DFT results

InMe3 adsorbed on Si(100)-(2×1), with one Cl on each dimer atom, coverage 0.85 per nm², intact by rev-vdW-DF2//r2SCAN+rVV10 (remark: not checked against measurements; at best metastable, as a reacted form is lower in r2SCAN+rVV10) => E_ads (negative for stable adsorption) -0.36 eV
Cr(CO)6 on clean Ge(100)-p(2×2) with buckled dimers, coverage 0.78 per nm², intact by RPBE-D3//r2SCAN+rVV10 (remark: the same calculation in r2SCAN+rVV10 missed its lab check) => E_ads (negative for stable adsorption) -0.43 eV
CH4 adsorbed on Al-terminated Al3Ta(110) by rev-vdW-DF2 (remark: this method missed its lab check) => adsorption energy (negative values indicate binding) -0.13 eV
benzene adsorbed on TiN(111), with a full layer of O in the places of the next N, and H on one O in three, coverage 1.08 per nm², intact by vdW-DF2 (remark: not checked against measurements; an idealized termination) => E_ads (negative for stable adsorption) -0.46 eV
HfCp(NMe2)3 adsorbed on chlorinated monoclinic HfO2(-111), with 2.3 terminal Cl and 6.9 bridging Cl per nm², coverage 0.76 per nm², intact by RPBE-D3//r2SCAN+rVV10 (remark: not checked against measurements) => E_ads (negative for stable adsorption) -0.73 eV
Cu(111) with adsorbed ZrI4 and no other surface species or termination layer, coverage 1.14 per nm², intact by rev-vdW-DF2 (remark: the same calculation in r2SCAN+rVV10 missed its lab check) => E_ads (negative for stable adsorption) -2.44 eV
NH3 adsorbed on bare diamond(100), with symmetric dimers (2×1), coverage 0.99 per nm², intact by RPA+rSE@PBEsol//r2SCAN+rVV10 (remark: this method missed its lab check; probably bound too strongly, as single excitations are large) => E_ads (negative for stable adsorption) -0.90 eV
SiH2(NMe2)2 adsorbed on bare anatase TiO2(101), coverage 0.86 per nm², intact by r2SCAN+rVV10 in VASP (remark: not checked against measurements; partly dissociated, with a bond stretched by over 18%) => E_ads (negative for stable adsorption) -1.63 eV
CO* on Al/Co-terminated CoAl(110) by r2SCAN+rVV10//rev-vdW-DF2 (remark: the same calculation in rev-vdW-DF2 missed its lab check; the slab's lower magnetic state isn't used) => adsorption energy (negative values indicate binding) -2.53 eV, reaction energy to form it from the gases CH4, H2O and H2 0.54 eV
NH2 adsorbed on bare AlN(10-10), coverage 1.08 per nm², intact by r2SCAN+rVV10 (remark: not checked against measurements) => E_ads (negative for stable adsorption) -2.73 eV
CO2 adsorbed on hydroxylated α-quartz SiO2(0001) with 9.7 geminal OH groups per nm², coverage 0.70 per nm², intact by r2SCAN+rVV10 (remark: this method missed its lab check) => E_ads (negative for stable adsorption) -0.26 eV
pyrrole adsorbed on fluorinated α-Al2O3(0001), with 15.3 bridging F per nm², coverage 0.73 per nm², intact by ωB97M-V//r2SCAN+rVV10 (remark: not checked against measurements) => E_ads (negative for stable adsorption) -0.37 eV
octafluorocyclobutane adsorbed on Ru(0001), with a quarter layer of O in hcp hollows (2×2), coverage 0.99 per nm², intact by r2SCAN+rVV10 (remark: not checked against measurements) => E_ads (negative for stable adsorption) -0.53 eV
H2 adsorbed on Rh(211) precovered with 15.0 H per nm², 1.07 nm² cell by optB88-vdW//rev-vdW-DF2 (remark: the same calculation in rev-vdW-DF2 missed its lab check on clean surfaces; a pose with a barely broken bond is lower; an adsorbed state may be short-lived; only a state on top of the layer, and a chemisorbed one may have been missed; it may split as it lands) => adsorption energy (negative values indicate binding) -0.08 eV
CH3 adsorbed on C-precovered Mo(321) with 5.4 C atoms per nm², 1.11 nm² cell by r2SCAN+rVV10//rev-vdW-DF2 (remark: the same calculation in rev-vdW-DF2 missed its lab check on clean surfaces; the surface itself rearranges; the layer rearranges into a lower form than its reference) => adsorption energy (negative values indicate binding) -3.14 eV, change in adsorption energy relative to the clean surface (positive = weaker binding) -0.31 eV
GaMe3 adsorbed on GaN(0001), with OH on three in four of the top Ga atoms and H2O on the rest, coverage 0.95 per nm², intact by ωB97M-V//r2SCAN+rVV10 (remark: not checked against measurements; the slab has an unscreened polarization field; the surface is metastable, as it has a lower form; a bond of the surface opens) => E_ads (negative for stable adsorption) -0.83 eV
CH3I adspecies on the Al termination of Al3Ti(110) by optB88-vdW//rev-vdW-DF2 (remark: the same calculation in rev-vdW-DF2 missed its lab check) => adsorption energy (negative values indicate binding) -0.47 eV, reaction energy to form it from the gases CH4, HI and H2 0.16 eV
atomic O adsorbed on β-Si3N4(0001) with 6.0 NH2 and 6.0 NH per nm², coverage 0.67 per nm² by CCSD(T)-corrected RPA+rSE//r2SCAN+rVV10 (remark: not checked against measurements; at best metastable, as a reacted form is lower in r2SCAN+rVV10) => E_ads (negative for stable adsorption) -2.21 eV
adsorption structure of H2 on bare, non-hydroxylated β-Ga2O3(010), coverage 0.73 per nm², intact by HSE06-D3//r2SCAN+rVV10 (remark: the surface is metastable, as it has a lower form; at best metastable, as a reacted form is lower in r2SCAN+rVV10) => E_ads (negative for stable adsorption) -0.26 eV
ZrCl3 adsorbed on Si-terminated ZrSi2(021) (axes c < a < b) by RPBE//rev-vdW-DF2 (remark: the same calculation in rev-vdW-DF2 missed its lab check) => adsorption energy (negative values indicate binding) -2.07 eV, formation energy, ΔE_form, using solid Zr, HCl gas and H2 gas as references -4.99 eV
hexafluorobutadiene adsorbed on fluorinated wurtzite ZnO(10-10), with 11.9 F per nm², coverage 0.75 per nm², intact by ωB97M-V//r2SCAN+rVV10 (remark: not checked against measurements; the surface is metastable, as it has a lower form; a bond of the surface opens) => E_ads (negative for stable adsorption) -0.95 eV
SiMe4 adsorbed on hydroxylated hexagonal La2O3(0001), with 10.0 OH per nm², coverage 0.83 per nm², intact by r2SCAN+rVV10 (remark: not checked against measurements; one of several forms of this termination; the surface is metastable, as it has a lower form) => E_ads (negative for stable adsorption) -0.52 eV
Ti(C6H6)2 adsorbed on the Si-terminated C54 TiSi2(111) surface by RPBE//rev-vdW-DF2 (remark: the same calculation in rev-vdW-DF2 missed its lab check) => adsorption energy (negative values indicate binding) 0.24 eV, formation energy, ΔE_form, using solid Ti, CH4 gas and H2 gas as references 14.69 eV
SiMe3Cl adsorbed on Si0.5Ge0.5(100)-(2×1), with one H on each dimer atom, coverage 0.82 per nm², intact by r2SCAN+rVV10 (remark: not checked against measurements; one random arrangement of the alloy) => E_ads (negative for stable adsorption) -0.33 eV
Ir(MeCp)(cod) adsorbed on Ir(211) precovered with 7.7 O per nm², 1.82 nm² cell, cod: 1,5-cyclooctadiene by rev-vdW-DF2 (remark: this method missed its lab check on clean surfaces; an adsorbed state may be short-lived) => adsorption energy (negative values indicate binding) -2.34 eV